| Crystal | System | Theory | Remark | Thermodynamic charge-state transition energy (+2/+1) measured from the valence band top of 4H-SiC [eV] | Thermodynamic charge-state transition energy (+1/0) measured from the valence band top of 4H-SiC [eV] |
|---|---|---|---|---|---|
| interstitial C near the interface of SiO2 on 4H-SiC(1-100) | 6.2 Å into the 4H-SiC from interface 2, bonded to 1 C + 2 Si at charge +2, bonded to 4 Si at charge -2 | TASK | one site in one model; the same calculation in HSE06 missed its lab check | 0.67 | 1.28 |